- Pt2AgGa2 (P4/mbm), (101) surface, 10.5 Å film: r2SCAN work function 4.55 eV
- Au3In3Sn (R-3), (11-20) surface, 8.2 Å film: r2SCAN work function 4.27 eV
- VRh2Ga (I4/mmm), (100) surface, 7.8 Å film: SOGGA work function 4.44 eV
- Y3NiIn3Sn2 (P-62m), (10-10) surface, 13.0 Å film: mBEEF work function 3.64 eV
- MnCo3(100) (I4/mmm, No. 139), slab thickness = 6.9 Å: HSE06 (remark: doubtful) work function 4.06 eV
- Pd2Te3(10-10) (R-3, No. 148), slab thickness = 8.1 Å: PBEsol work function 4.74 eV
- La3Co2Si2N3(100) (I4/mmm, No. 139), slab thickness = 7.5 Å: r2SCAN work function 2.76 eV
- La3IrPd2Sn3(10-10) (P-62m, No. 189), slab thickness = 13.1 Å: r2SCAN work function 2.60 eV
- NbIr8 (I4/mmm), (110) surface, 5.8 Å film: HISS work function 4.98 eV
- SrCo2PAs (I4mm), (100) surface, 3.8 Å film: HSE06 (remark: doubtful) work function 4.40 eV
- Ca8PN4(001) (F-43m, No. 216), slab thickness = 10.5 Å: r2SCAN work function 2.03 eV
- CaLa2Ru(100) (C2/m, No. 12), slab thickness = 12.6 Å: HSE12 work function 2.66 eV